Calculated properties

atomic Br adsorbed on Al/Sc-terminated Al3Sc(111) precovered with 13.8 Al per nm², in-plane cell area 1.16 nm² by r²SCAN+rVV10//rev-vdW-DF2 (remark: the same calculation in rev-vdW-DF2 missed its lab check on clean surfaces) => ΔE_ads (negative for stable adsorption) -3.25 eV, coverage-induced change in adsorption energy from the clean surface (positive if weaker) 0.38 eV
CH3CH(CH3)NCHCHNC(CH2)CH3(ads) on NiAl(110) with Al/Ni termination by rev-vdW-DF2 (remark: this method missed its lab check) => ΔE_ads (negative for stable adsorption) -2.53 eV, E_form (ref. CH4(g), NH3(g), H2(g)) 7.09 eV
cyclo[CH2CH2CH2CH2CH2CH2]/TiSi(210) (Si termination, b < c < a) by r²SCAN+rVV10//rev-vdW-DF2 (remark: the same calculation in rev-vdW-DF2 missed its lab check) => ΔE_ads (negative for stable adsorption) -0.63 eV, E_form using CH4 gas and H2 gas as references 3.72 eV
atomic F adsorbed on Si-terminated tetragonal MoSi2(112) precovered with 12.1 F per nm², 1.24 nm² cell by r²SCAN+rVV10//rev-vdW-DF2 (remark: the same calculation in rev-vdW-DF2 missed its lab check on clean surfaces; the surface itself rearranges; the layer rearranges into a higher form than its reference, and a lower one may exist; may include a further rebuilding of the surface) => ΔE_ads (negative for stable adsorption) -4.61 eV, coverage-induced change in adsorption energy from the clean surface (positive if weaker) 0.94 eV
SiMe4 adsorbed on bare anatase TiO2(101), non-dissociative adsorption, θ = 0.86 nm⁻² by rev-vdW-DF2//r²SCAN+rVV10 (remark: not checked against measurements) => binding energy to the surface (negative if bound) -0.51 eV
HfCp(NMe2)3 adsorbed on Si(110), with one H on each top Si atom, non-dissociative adsorption, θ = 0.80 nm⁻² by r²SCAN+rVV10 (remark: not checked against measurements) => binding energy to the surface (negative if bound) -0.60 eV
SiH3OH on Si-terminated Mo5Si3(110) by optB88-vdW//rev-vdW-DF2 (remark: the same calculation in rev-vdW-DF2 missed its lab check) => ΔE_ads (negative for stable adsorption) -1.24 eV, E_form (ref. H2O(g), SiH4(g), H2(g)) -1.93 eV
MoO2F on the (110) surface of molybdenum precovered with 16.9 silicon atoms per nm², in-plane cell area 1.12 nm² by RPBE//rev-vdW-DF2 (remark: the same calculation in rev-vdW-DF2 missed its lab check on clean surfaces; the surface itself rearranges; the layer rearranges into a higher form than its reference, and a lower one may exist; an adsorbed state may be short-lived) => ΔE_ads (negative for stable adsorption) -1.78 eV, coverage-induced change in adsorption energy from the clean surface (positive if weaker) 2.04 eV
SbBr3 adsorbed on α-cristobalite SiO2(101) with 4.9 single silanols per nm², coverage 0.61 per nm², intact by r²SCAN+rVV10 (remark: this method missed its lab check) => binding energy to the surface (negative if bound) -0.70 eV
SiO* on Ru(0001) by RPBE//rev-vdW-DF2 (remark: the same calculation in rev-vdW-DF2 missed its lab check) => ΔE_ads (negative for stable adsorption) -2.14 eV, E_form (ref. H2O(g), SiH4(g), H2(g)) -0.79 eV
AlMe3 adsorbed on a free monolayer of MoS2, non-dissociative adsorption, θ = 0.72 nm⁻² by rev-vdW-DF2//r²SCAN+rVV10 (remark: not checked against measurements; counts from the monomer, though the vapour can be largely dimers) => binding energy to the surface (negative if bound) -0.51 eV
Mo(CO)6 on Mo/N-terminated β-Mo2N(001) by optB88-vdW//rev-vdW-DF2 (remark: the same calculation in rev-vdW-DF2 missed its lab check) => ΔE_ads (negative for stable adsorption) -3.45 eV, formation energy relative to Mo(s), CH4(g), H2O(g) and H2(g) 7.28 eV
trisilylamine adsorbed on fluorinated α-Al2O3(0001), with 15.3 bridging F per nm², non-dissociative adsorption, θ = 0.73 nm⁻² by r²SCAN+rVV10 (remark: not checked against measurements) => binding energy to the surface (negative if bound) -0.39 eV
adsorbed MoO2Cl2 on a fluorinated monoclinic ZrO2 (-111) surface carrying 18.0 F atoms per nm², non-dissociative adsorption, θ = 0.75 nm⁻² by RPBE-D3//r²SCAN+rVV10 (remark: not checked against measurements; the surface is metastable, as it has a lower form; a bond of the surface opens) => binding energy to the surface (negative if bound) -0.69 eV
ZrCl4 on NH-covered TiN(111) (θ = 1 ML NH, next-layer N sites), non-dissociative adsorption, θ = 1.08 nm⁻² by r²SCAN+rVV10 (remark: not checked against measurements; an idealized termination) => binding energy to the surface (negative if bound) -1.66 eV
SiHI3 adsorbed on Si-terminated NbSi2(10-12) by r²SCAN+rVV10//rev-vdW-DF2 (remark: the same calculation in rev-vdW-DF2 missed its lab check; an adsorbate has partly split; some starts fell apart, so it may be short-lived) => ΔE_ads (negative for stable adsorption) -1.69 eV, E_form (ref. HI(g), SiH4(g), H2(g)) -3.79 eV
HfCl4 on an AlN(0001) slab with OH on three out of four top Al atoms and H2O on the others, non-dissociative adsorption, θ = 1.00 nm⁻² by r²SCAN+rVV10 (remark: not checked against measurements; the slab has an unscreened polarization field; the surface is metastable, as it has a lower form; at best metastable, as a reacted form is lower in r2SCAN+rVV10; a bond of the surface opens) => binding energy to the surface (negative if bound) -2.22 eV
C2H4 adsorbed on Si-terminated MnP-type RhSi(011) (axes b < a < c) by RPBE//rev-vdW-DF2 (remark: the same calculation in rev-vdW-DF2 missed its lab check) => ΔE_ads (negative for stable adsorption) -0.53 eV, E_form using CH4 gas and H2 gas as references 1.90 eV
RuCpEt(CO)2 adsorbed on diamond(100)-(2×1), with one H on each dimer atom, non-dissociative adsorption, θ = 0.99 nm⁻² by HSE06-D3//r²SCAN+rVV10 (remark: not checked against measurements) => binding energy to the surface (negative if bound) -0.62 eV
Ta(NMe2)5 adsorbed on bare Cu(111), non-dissociative adsorption, θ = 0.67 nm⁻² by rev-vdW-DF2 (remark: the same calculation in r2SCAN+rVV10 missed its lab check) => binding energy to the surface (negative if bound) -0.95 eV
CF/Co(0001), clean surface, non-dissociative adsorption, θ = 1.19 nm⁻² by rev-vdW-DF2 (remark: the same calculation in r2SCAN+rVV10 missed its lab check) => binding energy to the surface (negative if bound) -4.79 eV
SiMe3F adsorbed on Ir(111), with a quarter layer of O in fcc hollows (2×2), non-dissociative adsorption, θ = 0.98 nm⁻² by r²SCAN+rVV10 (remark: not checked against measurements) => binding energy to the surface (negative if bound) -0.72 eV
Ni(CO)4 on Ni-terminated δ-Ni2Si(100), indexed with b < a < c by r²SCAN+rVV10//rev-vdW-DF2 (remark: the same calculation in rev-vdW-DF2 missed its lab check; some starts fell apart, so it may be short-lived) => ΔE_ads (negative for stable adsorption) -2.21 eV, formation energy relative to Ni(s), CH4(g), H2O(g) and H2(g) 7.11 eV
CF2 adsorbed on fluorinated β-Ga2O3(010), with 2.9 terminal F and 8.7 bridging F per nm², coverage 0.73 per nm², intact by ωB97M-V//r²SCAN+rVV10 (remark: not checked against measurements; the surface is metastable, as it has a lower form; a bond of the surface opens) => binding energy to the surface (negative if bound) -1.65 eV